{"formula": "rhombohedral MgZnTe2", "sg": "R3m, No. 160", "case": "(11-20) surface plane, 6.6 Å slab", "xc": "DFT (PBEsol)", "electron affinity χ [eV]": 3.64}
{"formula": "SiGe", "sg": "Pnma", "case": "(100) surface, 19.6 Å film, hydrogen-capped", "xc": "HSE06 hybrid DFT", "electron affinity χ [eV]": 3.55}
{"formula": "cubic Mg3P2 (magnesium phosphide)", "sg": "Pn-3m, No. 224", "case": "(1 1 1) surface plane, 10.4 Å slab", "xc": "PBE0@PBE", "electron affinity χ [eV]": 2.27}
{"formula": "tetragonal Sr2SeS", "sg": "P4/mmm, No. 123", "case": "(1 1 0) surface plane, 15.5 Å slab", "xc": "DFT-LDA", "electron affinity χ [eV]": 1.93}
{"formula": "SiSn", "sg": "R-3m", "case": "(11-20) surface, 4.2 Å film, hydrogen-capped", "xc": "PW91", "electron affinity χ [eV]": 3.19}
{"formula": "hexagonal InGaS2", "sg": "P6_3mc, No. 186", "case": "2D form, layer count 3", "xc": "r²SCAN+D3(BJ)", "remark": "doubtful", "electron affinity χ [eV]": 5.16}
{"formula": "orthorhombic GaAl4Sb5", "sg": "Imm2, No. 44", "case": "(1 0 0) surface plane, 4.4 Å slab", "xc": "SCAN", "electron affinity χ [eV]": 3.72}
{"formula": "rhombohedral PbBr2 (lead(II) bromide)", "sg": "R-3m, No. 166", "case": "2D form, layer count 3", "xc": "DFT-LDA", "electron affinity χ [eV]": 4.72}
{"formula": "diamond cubic silicon", "case": "(1 1 1) surface plane, d_slab = 9.4 Å, hydrogen termination", "xc": "rSCAN", "electron affinity χ [eV]": 3.69}
{"formula": "trigonal AlB2P3", "sg": "P3m1, No. 156", "case": "(11-20) surface plane, 6.8 Å slab", "xc": "r2SCAN meta-GGA", "electron affinity χ [eV]": 4.64}
{"formula": "monoclinic HfPt2Se5Te", "sg": "Cm, No. 8", "case": "(0 1 0) surface plane, 7.5 Å slab", "xc": "r2SCAN meta-GGA", "electron affinity χ [eV]": 5.33}
{"formula": "monoclinic In5GaAs6", "sg": "Cm, No. 8", "case": "(0 1 0) surface plane, 6.5 Å slab", "xc": "r2SCAN meta-GGA", "electron affinity χ [eV]": 4.29}
{"formula": "phenacite-type germanium nitride", "case": "(0001) surface plane, 4.7 Å slab", "xc": "WC", "electron affinity χ [eV]": 5.76}
{"formula": "BiSbSeTe2", "sg": "R3m", "case": "sheet, 1 layer", "xc": "PBE+D3", "electron affinity χ [eV]": 4.33}
{"formula": "trigonal GaAlAs2", "sg": "P3m1, No. 156", "case": "(11-20) surface plane, 8.1 Å slab", "xc": "DFT (PBE)", "electron affinity χ [eV]": 3.77}
{"formula": "rhombohedral RbLaF4", "sg": "R-3m, No. 166", "case": "(11-20) surface plane, 8.3 Å slab", "xc": "DFT-LDA", "electron affinity χ [eV]": 1.35}